compound	case	theory	remark	result
neutral Be atom interacting with a neutral In atom in vacuum	most stable electronic state found, E = 0 for the dissociated atoms	scalar-relativistic r2SCAN	not checked against measurements	V(r = 0.4 Å) 793.9 eV; V(r = 0.45 Å) 583.6 eV; V(r = 0.5 Å) 442.1 eV; V(r = 0.6 Å) 266.3 eV; V(r = 0.7 Å) 160.7 eV; V(r = 0.8 Å) 98.32 eV
neutral Ag atom interacting with a neutral Re atom in vacuum	most stable electronic state found, E = 0 for the dissociated atoms	scalar-relativistic ωB97M-V	not checked against measurements; lacks spin-orbit coupling, which matters here	V(r = 1.8 Å) 8.292 eV; V(r = 2 Å) 3.047 eV; V(r = 2.2 Å) 0.722 eV; V(r = 2.4 Å) -0.256 eV
an isolated pair of neutral Mg and Au atoms	lowest electronic state found, relative to the separate atoms	scalar-relativistic Hartree-Fock	not checked against measurements	V(r = 0.25 Å) 8968.7 eV; V(r = 0.3 Å) 5745.0 eV; V(r = 0.35 Å) 3870.8 eV; V(r = 0.4 Å) 2708.8 eV; V(r = 0.45 Å) 1938.5 eV; V(r = 0.5 Å) 1409.0 eV
an isolated pair of neutral Zn and Rh atoms	lowest electronic state found, relative to the separate atoms	scalar-relativistic ωB97M-V	not checked against measurements	V(r = 0.3 Å) 8509.2 eV; V(r = 0.35 Å) 5712.7 eV; V(r = 0.4 Å) 3957.2 eV; V(r = 0.45 Å) 2846.3 eV; V(r = 0.5 Å) 2075.6 eV; V(r = 0.6 Å) 1080.8 eV
an isolated pair of neutral In and Pb atoms	lowest electronic state found, relative to the separate atoms	scalar-relativistic LDA	not checked against measurements; lacks spin-orbit coupling, which matters here	V(r = 1.2 Å) 142.1 eV; V(r = 1.3 Å) 91.40 eV; V(r = 1.4 Å) 58.76 eV; V(r = 1.5 Å) 37.71 eV; V(r = 1.6 Å) 24.02 eV; V(r = 1.8 Å) 9.095 eV
neutral Ne atom interacting with a neutral As atom in vacuum	most stable electronic state found, E = 0 for the dissociated atoms	scalar-relativistic r2SCAN	not checked against measurements	V(r = 1 Å) 51.31 eV; V(r = 1.1 Å) 31.86 eV; V(r = 1.2 Å) 20.38 eV; V(r = 1.3 Å) 13.48 eV; V(r = 1.4 Å) 9.239 eV; V(r = 1.5 Å) 6.582 eV
neutral Ti atom interacting with a neutral Ga atom in vacuum	most stable electronic state found, E = 0 for the dissociated atoms	scalar-relativistic Hartree-Fock	not checked against measurements	V(r = 0.6 Å) 634.0 eV; V(r = 0.7 Å) 371.8 eV; V(r = 0.8 Å) 234.0 eV; V(r = 0.9 Å) 152.5 eV; V(r = 1 Å) 100.5 eV; V(r = 1.1 Å) 66.71 eV
neutral C atom interacting with a neutral Te atom in vacuum	most stable electronic state found, E = 0 for the dissociated atoms	scalar-relativistic LDA	not checked against measurements	V(r = 0.15 Å) 10218.0 eV; V(r = 0.2 Å) 5953.7 eV; V(r = 0.25 Å) 3702.5 eV; V(r = 0.3 Å) 2432.1 eV; V(r = 0.35 Å) 1684.7 eV; V(r = 0.4 Å) 1218.4 eV
neutral B atom interacting with a neutral N atom in vacuum	most stable electronic state found, E = 0 for the dissociated atoms	scalar-relativistic PBE0	not checked against measurements	V(r = 0.6 Å) 66.15 eV; V(r = 0.7 Å) 35.14 eV; V(r = 0.8 Å) 16.43 eV; V(r = 0.9 Å) 5.705 eV; V(r = 1 Å) -0.174 eV; V(r = 1.1 Å) -3.054 eV
neutral K atom interacting with a neutral Rh atom in vacuum	most stable electronic state found, E = 0 for the dissociated atoms	scalar-relativistic r2SCAN	not checked against measurements	V(r = 0.25 Å) 9006.3 eV; V(r = 0.3 Å) 5998.0 eV; V(r = 0.35 Å) 4104.5 eV; V(r = 0.4 Å) 2853.2 eV; V(r = 0.45 Å) 2051.0 eV; V(r = 0.5 Å) 1513.5 eV
an isolated pair of neutral Si and Sr atoms	lowest electronic state found, relative to the separate atoms	scalar-relativistic LDA	not checked against measurements	V(r = 1.8 Å) 3.877 eV; V(r = 2 Å) 1.336 eV; V(r = 2.2 Å) -0.085 eV; V(r = 2.4 Å) -1.101 eV; V(r = 2.6 Å) -1.738 eV
an isolated pair of neutral He and S atoms	lowest electronic state found, relative to the separate atoms	scalar-relativistic MP2	not checked against measurements	V(r = 0.05 Å) 6613.5 eV; V(r = 0.07 Å) 4238.6 eV; V(r = 0.1 Å) 2536.0 eV; V(r = 0.125 Å) 1787.3 eV; V(r = 0.15 Å) 1320.6 eV; V(r = 0.2 Å) 800.0 eV
neutral He atom interacting with a neutral In atom in vacuum	most stable electronic state found, E = 0 for the dissociated atoms	scalar-relativistic r2SCAN	not checked against measurements	V(r = 1.3 Å) 6.744 eV; V(r = 1.4 Å) 4.626 eV; V(r = 1.5 Å) 3.221 eV; V(r = 1.6 Å) 2.273 eV; V(r = 1.8 Å) 1.170 eV; V(r = 2 Å) 0.618 eV
neutral V atom interacting with a neutral Ge atom in vacuum	most stable electronic state found, E = 0 for the dissociated atoms	scalar-relativistic PBE0	not checked against measurements	V(r = 0.25 Å) 7934.4 eV; V(r = 0.3 Å) 5149.1 eV; V(r = 0.35 Å) 3536.2 eV; V(r = 0.4 Å) 2506.4 eV; V(r = 0.45 Å) 1738.0 eV; V(r = 0.5 Å) 1231.3 eV
neutral Be atom interacting with a neutral Au atom in vacuum	most stable electronic state found, E = 0 for the dissociated atoms	scalar-relativistic Hartree-Fock	not checked against measurements	V(r = 0.45 Å) 703.0 eV; V(r = 0.5 Å) 516.5 eV; V(r = 0.6 Å) 296.0 eV; V(r = 0.7 Å) 178.8 eV; V(r = 0.8 Å) 110.8 eV; V(r = 0.9 Å) 68.03 eV
neutral Cr atom interacting with a neutral Lu atom in vacuum	most stable electronic state found, E = 0 for the dissociated atoms	scalar-relativistic ωB97M-V	not checked against measurements	V(r = 2.2 Å) 0.288 eV; V(r = 2.4 Å) -0.368 eV
an isolated pair of neutral As and Se atoms	lowest electronic state found, relative to the separate atoms	scalar-relativistic r2SCAN	not checked against measurements	V(r = 0.6 Å) 1013.4 eV; V(r = 0.7 Å) 567.5 eV; V(r = 0.8 Å) 325.5 eV; V(r = 0.9 Å) 196.9 eV; V(r = 1 Å) 124.1 eV; V(r = 1.1 Å) 79.79 eV
neutral F atom interacting with a neutral Cu atom in vacuum	most stable electronic state found, E = 0 for the dissociated atoms	scalar-relativistic Hartree-Fock	not checked against measurements	V(r = 0.15 Å) 8901.6 eV; V(r = 0.2 Å) 5043.0 eV; V(r = 0.25 Å) 3156.0 eV; V(r = 0.3 Å) 2128.5 eV; V(r = 0.35 Å) 1450.4 eV; V(r = 0.4 Å) 988.4 eV
neutral Al atom interacting with a neutral Mn atom in vacuum	most stable electronic state found, E = 0 for the dissociated atoms	scalar-relativistic r2SCAN	not checked against measurements	V(r = 0.45 Å) 908.5 eV; V(r = 0.5 Å) 670.2 eV; V(r = 0.6 Å) 392.2 eV; V(r = 0.7 Å) 247.2 eV; V(r = 0.8 Å) 158.4 eV; V(r = 0.9 Å) 98.60 eV
an isolated pair of neutral Ag and W atoms	lowest electronic state found, relative to the separate atoms	scalar-relativistic Hartree-Fock	not checked against measurements; lacks spin-orbit coupling, which matters here	V(r = 1.8 Å) 9.902 eV; V(r = 2 Å) 4.691 eV; V(r = 2.2 Å) 1.959 eV; V(r = 2.4 Å) 0.648 eV
neutral Al atom interacting with a neutral Nb atom in vacuum	most stable electronic state found, E = 0 for the dissociated atoms	scalar-relativistic ωB97M-V	not checked against measurements	V(r = 1.8 Å) 2.500 eV; V(r = 2 Å) 0.365 eV; V(r = 2.2 Å) -1.123 eV; V(r = 2.4 Å) -1.701 eV
an isolated pair of neutral C and Rh atoms	lowest electronic state found, relative to the separate atoms	scalar-relativistic ωB97M-V	not checked against measurements	V(r = 0.45 Å) 751.1 eV; V(r = 0.5 Å) 557.8 eV; V(r = 0.6 Å) 317.4 eV; V(r = 0.7 Å) 176.1 eV; V(r = 0.8 Å) 94.78 eV; V(r = 0.9 Å) 49.66 eV
an isolated pair of neutral S and Se atoms	lowest electronic state found, relative to the separate atoms	scalar-relativistic Hartree-Fock	not checked against measurements	V(r = 1.1 Å) 65.32 eV; V(r = 1.2 Å) 41.69 eV; V(r = 1.3 Å) 25.53 eV; V(r = 1.4 Å) 14.75 eV; V(r = 1.5 Å) 7.752 eV; V(r = 1.6 Å) 3.338 eV
neutral Cl atom interacting with a neutral Cr atom in vacuum	most stable electronic state found, E = 0 for the dissociated atoms	scalar-relativistic MP2	not checked against measurements	V(r = 1.1 Å) 43.25 eV; V(r = 1.2 Å) 27.92 eV; V(r = 1.3 Å) 17.20 eV; V(r = 1.4 Å) 10.17 eV; V(r = 1.5 Å) 5.148 eV; V(r = 1.6 Å) 1.707 eV